First-principles data

HZO (Pc) (+0.8% uniaxial strain along [010]) was studied in SCAN, where its hole effective mass m_h* harmonically averaged over directions equals 1.998 m_0.
Pb2TiSnO6 (P4/mmm) (at 10 GPa) was studied in DFT (PBEsol), where its hole effective mass m_h* harmonically averaged over directions equals 0.438 m_0.
Within DFT (PBE), KLaSTe (R3m) is found to have a hole effective mass m_h* harmonically averaged over directions of 0.639 m_0, a Voigt–Reuss–Hill shear modulus of 18.31 GPa, an E_Hill of 45.72 GPa, an elastic stiffness c11 of 62.90 GPa and an elastic stiffness c12 of 19.46 GPa.
Al1 Ga1 O6 Sc2 (R3) was studied in DFT (PBE) (remark: doubtful), where its hole effective mass m_h* harmonically averaged over directions equals 1.295 m_0.
Within DFT (PBEsol), Hf1 O5 W1 (Pmn2_1) (remark: doubtful) is found to have a hole effective mass m_h* harmonically averaged over directions of 3.191 m_0.
Within GFN1-xTB (tight binding), α-Si3N4 (P31c) (+3% biaxial strain in the (11-20) plane, other dimensions held) is found to have a hole effective mass m_h* harmonically averaged over directions of 3.183 m_0, an E_strained − E_unstrained of 27.26 meV/atom and an average in-plane normal stress (+ tensile, − compressive) of 11.98 GPa.
Mg1 Sn2 Te8 Zn5 (P3m1) was studied in DFT (PBE), where its hole effective mass m_h* harmonically averaged over directions equals 0.471 m_0.
Within r2SCAN meta-GGA, zinc metasilicate (Ibam) (+0.75% uniaxial strain along [100]) is found to have a hole effective mass m_h* harmonically averaged over directions of 1.604 m_0, an E_strained − E_unstrained of 0.105 meV/atom and an applied uniaxial stress (σ > 0 for tension) of 0.331 GPa.
Be2YN2Cl (P-6m2) was studied in DFT (PBEsol) (remark: doubtful), where its hole effective mass m_h* harmonically averaged over directions equals 1.183 m_0.
C1 K1 O2 (Pbam) (+1.5% shear strain between [010] and [001]) was studied in DFT (PBEsol) (remark: doubtful), where its hole effective mass m_h* harmonically averaged over directions equals 2.952 m_0.
Ge2 Sc2 Te5 (P-3m1) was studied in GLLB-SC, where its hole effective mass m_h* harmonically averaged over directions equals 0.467 m_0.
O8 Si3 Sn1 (Cmmm) was studied in r2SCAN meta-GGA, where its hole effective mass m_h* harmonically averaged over directions equals 1.369 m_0.
When MoSe2 (phase not stated) is measured, the hole mass is 0.75 m_e (monolayer, spin-resolved, heavier of two spin-split valence bands). 3R-molybdenum diselenide (-0.75% biaxial strain in the (0001) plane) was studied in DFT-LDA, where its hole effective mass m_h* harmonically averaged over directions equals 0.979 m_0, its E_strained − E_unstrained equals 1.676 meV/atom and its average in-plane normal stress (+ tensile, − compressive) equals -1.770 GPa.
Ba2 Ca1 S6 W1 (I4/m) (+3% biaxial strain in the (100) plane, other dimensions held) was studied in DFT (PBEsol) (remark: doubtful: the gap is so narrow that the bands may be inverted), where its hole effective mass m_h* harmonically averaged over directions equals 0.357 m_0.
M'-type lutetium tantalate (+2% uniaxial strain along [010], other dimensions held) was studied in DFT (PBE), where its hole effective mass m_h* harmonically averaged over directions equals 2.572 m_0.
Within r2SCAN+D4, Cd1 Mg2 O4 Zn1 (P4mm) is found to have a hole effective mass m_h* harmonically averaged over directions of 0.677 m_0.
anti-K2NiF4-type Ca4As2O (+1% uniaxial strain along [001]) was studied in PBE+D3, where its hole effective mass m_h* harmonically averaged over directions equals 0.336 m_0.
MgZnO2 (Pmn21) was studied in DFT (PBE) (remark: doubtful), where its hole effective mass m_h* harmonically averaged over directions equals 0.914 m_0.
Within DFT (PBE), ReO3-type scandium fluoride (remark: doubtful) is found to have a hole effective mass m_h* harmonically averaged over directions of 3.488 m_0.
Within DFT-LDA, Ge5 N8 Si1 (Pm) (+1% uniaxial strain along [010]) is found to have a hole effective mass m_h* harmonically averaged over directions of 1.512 m_0.
Within DFT (PBE), high-temperature clinoenstatite (magnesium metasilicate) (+1.5% biaxial strain in the (001) plane, other dimensions held) is found to have a hole effective mass m_h* harmonically averaged over directions of 3.682 m_0, an E_strained − E_unstrained of 3.292 meV/atom and an average in-plane normal stress (+ tensile, − compressive) of 3.030 GPa.
Within r2SCAN meta-GGA, HgMg4Te5 (I-4) is found to have a hole effective mass m_h* harmonically averaged over directions of 0.404 m_0.
B1 Ga1 N4 Y2 (P3m1) was studied in DFT (PBEsol), where its hole effective mass m_h* harmonically averaged over directions equals 1.758 m_0.
Within DFT (PBE), Cu7 In1 O4 (C2/m) (+0.5% uniaxial strain along [001]) is found to have a hole effective mass m_h* harmonically averaged over directions of 1.486 m_0, an E_strained − E_unstrained of 0.024 meV/atom and an applied uniaxial stress (σ > 0 for tension) of 0.103 GPa.